PBE0-D3(BJ)//ωB97X-D3(BJ) predicts that the gas-phase dissociative ionization e⁻ + SiH(NsBu2) → Si(NsBu2)⁺ + H + 2 e⁻ (remark: not checked against measurements) has a thermodynamic energy threshold E<sub>thr</sub> at 0 K of 8.88 eV.

CCSD(T)//ωB97X-D3(BJ) predicts that the gas-phase dissociative ionization e⁻ + nPrNH2 → NH2CH2CH2⁺ (rearranged) + CH3 + 2 e⁻ (parent molecule: propylamine) has a thermodynamic energy threshold E<sub>thr</sub> at 0 K of 9.03 eV.

B2GP-PLYP-D3(BJ)//ωB97X-D3(BJ) gives the gas-phase DEA reaction GaFBr + e⁻ → GaBr + F⁻ (remark: not checked against measurements) a thermodynamic energy threshold E<sub>thr</sub> at 0 K of -0.21 eV.

B2GP-PLYP-D3(BJ)//ωB97X-D3(BJ) gives the process OF<sub>2</sub>(g) + e⁻ → OF(g) + F⁺(g) + 2e⁻ (remark: not checked against measurements) a thermodynamic energy threshold E<sub>thr</sub> at 0 K of 18.84 eV.

CCSD(T)//ωB97X-D3(BJ) predicts that the gas-phase dissociative ionization e⁻ + SiH2(OiPr) → SiH2⁺ + OiPr + 2 e⁻ (remark: not checked against measurements) has a thermodynamic energy threshold E<sub>thr</sub> at 0 K of 12.91 eV.

PBE0-D3(BJ)//ωB97X-D3(BJ) gives the OH⁺ + NbO<sub>2</sub> + 2e⁻ fragmentation channel of gas-phase NbO<sub>2</sub>(OH) under electron impact (remark: not checked against measurements) a thermodynamic energy threshold E<sub>thr</sub> at 0 K of 17.77 eV.

B2GP-PLYP-D3(BJ)//ωB97X-D3(BJ) gives gas-phase dissociative attachment (e + MoF(OH) → OH⁻ + MoF) (remark: not checked against measurements) a thermodynamic energy threshold E<sub>thr</sub> at 0 K of 2.50 eV.

B2GP-PLYP-D3(BJ)//ωB97X-D3(BJ) gives the gas-phase dissociative ionization e⁻ + AlH2I → AlH2⁺ + I + 2 e⁻ (remark: not checked against measurements) a thermodynamic energy threshold E<sub>thr</sub> at 0 K of 10.66 eV.

r2SCAN-D4//ωB97X-D3(BJ) predicts that the process WFCl<sub>5</sub>(g) + e⁻ → WFCl<sub>4</sub>(g) + Cl⁺(g) + 2e⁻ (remark: not checked against measurements) has a thermodynamic energy threshold E<sub>thr</sub> at 0 K of 15.60 eV.

ωB97M-V//ωB97X-D3(BJ) gives the gas-phase ion-pair formation e⁻ + ZnEt(tBu) → Zn(tBu)⁺ + C2H5⁻ + e⁻ (remark: not checked against measurements) a thermodynamic energy threshold E<sub>thr</sub> at 0 K of 9.54 eV.

PBE0-D3(BJ)//ωB97X-D3(BJ) gives the gas-phase DEA reaction MnOF<sub>2</sub> + e⁻ → MnOF + F⁻ (remark: not checked against measurements; the double hybrid and the other functionals disagree) a thermodynamic energy threshold E<sub>thr</sub> at 0 K of 0.78 eV.

B2GP-PLYP-D3(BJ)//ωB97X-D3(BJ) predicts that the gas-phase dissociative electron attachment e⁻ + In(dmae) → In⁻ + dmae (dmae: 2-dimethylaminoethoxo) (remark: not checked against measurements; an atom's spin-orbit lowering may be too small) has a thermodynamic energy threshold E<sub>thr</sub> at 0 K of 3.79 eV.

PBE0-D3(BJ)//ωB97X-D3(BJ) predicts that the dipolar dissociation (DD) channel e⁻ + Pt(OAc)<sub>2</sub> → [OAc]⁻ + [Pt(OAc)]⁺ + e⁻ (gas phase) (remark: not checked against measurements) has a thermodynamic energy threshold E<sub>thr</sub> at 0 K of 9.65 eV.

PBE0-D3(BJ)//ωB97X-D3(BJ) gives the gas-phase dissociative ionization e⁻ + InH2Me → InHMe + H⁺ + 2 e⁻ (remark: not checked against measurements) a thermodynamic energy threshold E<sub>thr</sub> at 0 K of 16.54 eV.

r2SCAN-D4//ωB97X-D3(BJ) predicts that the gas-phase dissociative ionization e⁻ + Zr(NH2)2(NMe2) → Zr(NH2)(NMe2)⁺ + NH2 + 2 e⁻ (remark: not checked against measurements) has a thermodynamic energy threshold E<sub>thr</sub> at 0 K of 9.98 eV.

B2GP-PLYP-D3(BJ)//ωB97X-D3(BJ) gives the gas-phase DEA pathway of ZrCl(OH) with ZrCl⁻ as the ionic fragment and OH as the neutral fragment (remark: not checked against measurements; a ground state's spin is unsure; spin-contaminated) a thermodynamic energy threshold E<sub>thr</sub> at 0 K of 4.71 eV.

r2SCAN-D4//ωB97X-D3(BJ) predicts that the gas-phase dissociative ionization e⁻ + AlH2(NMe2) → AlH(NMe2)⁺ + H + 2 e⁻ (remark: not checked against measurements) has a thermodynamic energy threshold E<sub>thr</sub> at 0 K of 10.29 eV.

CCSD(T)//ωB97X-D3(BJ) predicts that the gas-phase dissociative electron attachment e⁻ + HfCpCl2 → HfCpCl + Cl⁻ (remark: not checked against measurements; a ground state's spin is unsure) has a thermodynamic energy threshold E<sub>thr</sub> at 0 K of 1.69 eV.

r2SCAN-D4//ωB97X-D3(BJ) predicts that the gas-phase dissociative electron attachment e⁻ + CFBr2I → CFBr2⁻ + I (remark: not checked against measurements) has a thermodynamic energy threshold E<sub>thr</sub> at 0 K of -0.59 eV.

PBE0-D3(BJ)//ωB97X-D3(BJ) predicts that the gas-phase dissociative electron attachment e⁻ + Fe(CO)3(SMe2) → Fe(CO)2(SMe2)⁻ + CO (remark: not checked against measurements; a ground state's spin is unsure) has a thermodynamic energy threshold E<sub>thr</sub> at 0 K of 0.80 eV.

r2SCAN-D4//ωB97X-D3(BJ) predicts that the gas-phase DEA channel Sb(NH<sub>2</sub>) + e⁻ → Sb⁻ + NH<sub>2</sub> (remark: not checked against measurements; a ground state's spin is unsure) has a thermodynamic energy threshold E<sub>thr</sub> at 0 K of 1.22 eV.

r2SCAN-D4//ωB97X-D3(BJ) gives the gas-phase electron–WF<sub>2</sub>Cl<sub>2</sub> collision process yielding the WFCl<sub>2</sub>⁺ fragment ion, a neutral F atom and 2 free electrons (remark: not checked against measurements; a ground state's spin is unsure) a thermodynamic energy threshold E<sub>thr</sub> at 0 K of 13.29 eV.

r2SCAN-D4//ωB97X-D3(BJ) predicts that the gas-phase dissociative electron attachment e⁻ + InBr3(C2H4) → InBr2(C2H4)⁻ + Br (remark: not checked against measurements) has a thermodynamic energy threshold E<sub>thr</sub> at 0 K of 0.31 eV.

PBE0-D3(BJ)//ωB97X-D3(BJ) predicts that the gas-phase electron–BHFCl collision process yielding the BHCl⁺ fragment ion, a neutral F atom and 2 free electrons (remark: not checked against measurements) has a thermodynamic energy threshold E<sub>thr</sub> at 0 K of 14.75 eV.